| Compound | System | Functional | Remark | Transition-state destabilisation relative to the clean surface, both energies referenced to the gas (positive = less stable) [eV] |
|---|---|---|---|---|
| dissociation of adsorbed CH₃CH₂I into adsorbed CH₂CH₂I and H on PF₃-precovered Ru(0001) (2.9 PF₃ per nm²) | surface cell area 1.02 nm² | r2SCAN+rVV10//rev-vdW-DF2 | the same calculation in rev-vdW-DF2 missed its lab check on clean surfaces' barriers; the clean surface's value is doubtful | 0.66 |
| the reaction N2O* → NO* + N* on Ir(111) precovered with 1.9 (EtCp) per nm² | 1.61 nm² cell | rev-vdW-DF2 | this method missed its lab check on clean surfaces' barriers; the clean surface's cell may differ in width | 0.02 |